Calculated properties

H-terminated Ge(111) (one H per surface Ge atom), etch step (*Ge)2GeCl2 + HCl(g) → (*Ge)GeCl3 + *GeH (HCl breaking the Ge-Ge back bond; once the site has reacted with 1 HCl), computational cell spanning 1.25 nm² in the surface plane; transition-state theory on HSE06-D3(BJ)//r2SCAN+rVV10 (remark: r2SCAN+rVV10 missed its lab check on barriers); log10 of the rate of crossing the barrier in s⁻¹ (from the gas at 1 Torr, per free site, 25 °C): -23.9; log10 of the rate of crossing the barrier in s⁻¹ (from the gas at 1 Torr, per free site, 250 °C): -12.2; log10 of the rate of crossing the barrier in s⁻¹ (from the gas at 1 Torr, per free site, 600 °C): -5.8; log10 of the rate constant of crossing the barrier in s⁻¹ (from the adsorbed state, 25 °C): -18.9; log10 of the rate constant of crossing the barrier in s⁻¹ (from the adsorbed state, 250 °C): -5.5; log10 of the rate constant of crossing the barrier in s⁻¹ (from the adsorbed state, 600 °C): 1.7
α-cristobalite SiO2(101) with 4.9 single silanols per nm², reaction O-H* + SbCl3 → O-SbCl2* + HCl (first ligand exchange), 1.63 nm² cell; transition-state theory on rev-vdW-DF2//r2SCAN+rVV10 (remark: r2SCAN+rVV10 missed its lab check on barriers; the products lie above the transition state; this method's largest rise lies between other states); log10 of the rate of crossing the barrier in s⁻¹ (from the gas at 1 Torr, per free site, 100 °C): 0.5; log10 of the rate of crossing the barrier in s⁻¹ (from the gas at 1 Torr, per free site, 200 °C): 0.4; log10 of the rate of crossing the barrier in s⁻¹ (from the gas at 1 Torr, per free site, 300 °C): 0.4; log10 of the rate of crossing the barrier in s⁻¹ (from the gas at 1 Torr, per free site, 400 °C): 0.4; log10 of the rate constant of crossing the barrier in s⁻¹ (from the adsorbed state, 100 °C): 4.8; log10 of the rate constant of crossing the barrier in s⁻¹ (from the adsorbed state, 200 °C): 6.3